Simulation summary

When a neutral Se vacancy in a sheet of Ni5GaSe2 (32-atom cell) is calculated with SCAN+rVV10, the calculated energy of the lowest unoccupied state relative to the highest occupied state is 0.000 eV.